When an O atom (bonded to 4 In; 3.84 Å from the defect) at interstitial H (charge -1; as H on metal; nearest metals In at 1.9 Å, In at 2.0 Å, In at 2.8 Å, In at 3.3 Å and In at 3.6 Å) in glassy In₂O₃ is calculated with r²SCAN (remark: such values missed their lab check; a learned potential made the glass; usually not the lowest form at this charge), the C_Q (e²qQ/h) of ¹⁷O is 1.71 MHz and the asymmetry parameter η of the electric field gradient tensor is 0.10.